Calculations on Co2Ni2VSi3 (Pm) with DFT (PBE) yield a mean distance from the V site to its 8 nearest neighbours of 2.488 Å.